Crystal, Symmetry, System, Functional, Remark, Result
O8 Ru3 Sr2, C2/m, -, MACE-MPA-0 (machine-learned potential), -, lowest optical-branch frequency at the BZ center (negative for an imaginary mode) 77.68 cm^-1
(010)-oriented C2 Ti1 V2 surface, Immm, 4.0 Å thick film, DFT (PBEsol), -, E_vac − E_F 3.98 eV
Sr5InGa5, P-6m2, "neutral Ga interstitial, 33-atom cell, from the pure elements", WC, doubtful: it includes the strain energy of another functional's geometry, defect formation enthalpy ΔH_f 0.81 eV
ZnGa3Al12, P4/mmm, "neutral Al-on-Ga antisite (site 1 of 2), 32-atom cell, from the pure elements", hybrid DFT (HSE06), doubtful: it includes the strain energy of another functional's geometry, defect formation enthalpy ΔH_f -0.15 eV
As1 Ga2 Sb1, Pmn21, "Fe substitutional on Ga (next to 1 As and 3 Sb), substituted fraction x = 1/16", PET-OMat-S+D3(BJ) (machine-learned potential), -, energy of substitution 1.64 eV
Co2 Ge3, C2/c, -, DFT (PBEsol), without LO-TO splitting, top zone-centre optical mode 327 cm^-1
MnRh2S4, I41/amd, "Pt substituting for Rh, 1 in 8", hybrid DFT (HSE06), doubtful, total magnetic moment per cell 0.000 μB; maximum local spin moment 4.378 μB
Ge2 Si5 Sn5, P1, "neutral Ge-on-Sn antisite defect (site 2 of 5), 24-atom host supercell, chemical potentials taken from the elemental phases", vdW-DF3-opt1, doubtful: it includes the strain energy of another functional's geometry, defect formation enthalpy ΔH_f -0.06 eV